Simulation summary

Compound & Space group & Case & Functional & Remark & Result \\
\hline
wurtzite GaN & - & Ga-site Mn adjacent to N-site S, charge +1, spin 2, about Cs symmetry, nucleus: Ga with 4 N at 1.93 to 1.96 Å, 3.28 Å from the atom with the most spin, mean of 2 alike & PBEsol on HSE06 geometries & - & ⁶⁹Ga quadrupolar coupling constant C$_{Q}$ -5.90 MHz; N↑ − N↓ in the atom's Voronoi cell 0.014 electrons \\
scission of surface-bound CH$_{3}$NH$_{2}$ into surface-bound CH$_{3}$ and NH$_{2}$ on Pt(111) & - & - & rev-vdW-DF2 & - & transition-state C–N bond length for the bond being broken 2.14 Å; magnitude of the imaginary vibrational wavenumber at the saddle point, slab kept rigid 663 cm-1; net QTAIM charge on the adsorbate in the transition state 0.07 e; ZPVE correction to the forward barrier height -0.22 eV \\
amorphous GaZnO_x (Ga/Zn = 5/1) & - & Ga atom (neighbours O at 1.89, 1.91, 1.93 and 2.09 Å; H at 1.62 Å; nearest metal Ga at 3.08 Å; 1.62 Å from the defect) at interstitial H (charge -1; as H on metal; nearest metals Ga at 1.6 Å, Ga at 2.3 Å, Ga at 2.8 Å, Ga at 2.9 Å and Zn at 3.0 Å) & LAK ΔSCF on r2SCAN geometries & not checked against measurements; a learned potential made the glass; usually not the lowest form at this charge; without the cell's charged background, about 0.2 eV higher per unit of positive charge & Ga 2p XPS binding energy shift vs. the mean over Ga atoms in the defect-free film -0.43 eV \\
Mg_6/h-BN monolayer & - & lowest form found, unreacted with the surface & r2SCAN+rVV10 & this method missed its lab check; a larger cell may hold a lower, longer shape & energy released per atom when isolated adatoms aggregate into the cluster (positive if exothermic) 0.43 eV; ΔE for detaching one adatom to infinite separation on the surface 0.56 eV; formation energy per atom with respect to bulk metal 1.25 eV; E$_{b}$ = (E$_{slab}$ + n E$_{atom}$ − E$_{cluster}$/slab)/n 0.57 eV; reaction energy for dissociation into adsorbed fragments of 4 and 2 atoms 0.85 eV; reaction energy for dissociation into adsorbed fragments of 3 and 3 atoms 1.32 eV \\
second transition state for In–O bond cleavage in In(OH)$_{2}$(H$_{2}$O)-OIn(OH)$_{2}$(H$_{2}$O) (In$_{2}$O$_{3}$ cluster model) by H$_{2}$SO$_{4}$ in aqueous solution & - & 3 further explicit waters, etchant at 1 mol/L, its parts already together, a path on which the metal first binds the new group; at this point: In-O breaks & B3LYP-D4/C-PCM & - & r(In–O_leaving) 2.761 Å; magnitude of the imaginary vibrational frequency 102 cm-1 \\
isolated Co adatom on Cu(111) whose top layer contains Sn at a fraction of 1/4 & - & - & transition-state theory on RPBE with r2SCAN+rVV10's prefactor & not checked against measurements; the added element's arrangement is assumed & rate constant k$_{hop}$(25 °C) per path, easiest direction 390000 s⁻¹; rate constant k$_{hop}$(100 °C) per path, easiest direction 9.3e+06 s⁻¹; rate constant k$_{hop}$(250 °C) per path, easiest direction 3.5e+08 s⁻¹; rate constant k$_{hop}$(400 °C) per path, easiest direction 2.6e+09 s⁻¹ \\
the reactant complex of the gas-phase protolysis CoCl2 + (CH3)3CNH2 → Co((CH3)3CNH)Cl + HCl & - & quartet & PBE0-D3(BJ)//ωB97X-D3(BJ) & not checked against measurements & ΔH_298 with respect to the isolated reactants -137.4 kJ/mol \\
interstitial O near the interface of amorphous HfO2 on amorphous InGa3Zn2O8 & - & 4.1 Å into the amorphous HfO2 from interface 2, bonded to 2 Hf + 1 O at charge 0, bonded to 5 Hf at charge -2 & HSE06 & one site in one model; a metastable level; its depth differs with its charge; this method missed its lab check & trap energy E$_{T}$ − E$_{V}$ for the 0/-1 transition, with respect to the a-InGa$_{3}$Zn$_{2}$O$_{8}$ valence band 2.12 eV; thermodynamic transition level (0/-1), energy below the conduction band minimum of amorphous InGa$_{3}$Zn$_{2}$O$_{8}$ 0.74 eV; trap energy E$_{T}$ − E$_{V}$ for the 0/-1 transition, with respect to the a-HfO$_{2}$ valence band 2.02 eV; thermodynamic transition level (0/-1), energy below the conduction band minimum of amorphous HfO$_{2}$ 3.53 eV \\
β-Si3N4(0001) with 6.0 NH2 and 6.0 NH per nm² & - & N atom (in Cl3H3N2W; bonded to 2 H and N; accepting an H bond from N, donating an H bond to Cl) of the adsorbed product of the step N-WCl4* + N2H4 → N-WCl3(NHNH2)* + HCl (earlier: WCl5 binds at N-H and loses Cl as HCl), coverage 0.67 per nm² & r2SCAN ΔSCF on r2SCAN+rVV10 geometries & its lab check passed, but had no case like this; the product may have lower forms & N 1s BE (vs. E$_{vac}$ of the adsorbate-free surface, one-point calibration to experiment) 403.29 eV; nitrogen 1s core-electron binding energy shift (ΔCEBE) from the same level in the substrate 2.87 eV; N 1s initial-state shift vs. the substrate line 1.84 eV; final-state term of ΔE$_{B}$(N 1s) relative to the substrate peak 1.03 eV \\
(101) surface of α-cristobalite SiO$_{2}$ with a single-silanol density of 4.9 nm⁻² & - & O atom (in C12H29O4Zr; bonded to H, C and Zr; donating an H bond to O) of reacted Zr(OiPr)4 (turned into C12H29O4Zr (with H from the slab, on O)), coverage 0.61 per nm² & PBEsol ΔSCF on r2SCAN+rVV10 geometries & not checked against measurements; other products may be lower & core-level O 1s binding-energy shift (relative to O bonded to C and Zr in gaseous Zr(OiPr)4) 1.90 eV \\
hydroxylated bixbyite In2O3(111), with 3.4 bridging OH per nm² & - & C atom (in CHO2; bonded to H and 2 O) of the adsorbed product of the step OH* + HCOOH → O2CH* + H2O, coverage 0.56 per nm² & r2SCAN on r2SCAN+rVV10 geometries & the product may have lower forms; less sure, as electrons probably drifted into a level that the hole pulls down & atoms-in-molecules (AIM) charge on C with the core vacancy present and its charge counted 0.49 e; gain in QTAIM electron population of the adsorbate due to the core hole (exaggerates the charge transfer) 0.34 \\
tetragonal MgZnSe$_{2}$ & P$\bar{4}$m2 & Mg-site La, an ordered alloy, with the pure elements as reservoirs & rev-vdW-DF2 with HSE06 band edges & not checked against measurements & formation energy (E$_{F}$ = E$_{g}$/2) -0.41 eV; thermodynamically stable charge state at E$_{F}$ = E$_{VBM}$ + E$_{g}$/2 1 e \\